Simulation summary

At the AM05 level, a neutral N vacancy (site 2 of 2) in Hf4N3 (space group I4/mmm) (35-atom cell, Hf-rich) (remark: doubtful: it includes the strain energy of another functional's geometry) shows a formation enthalpy of 0.3 eV.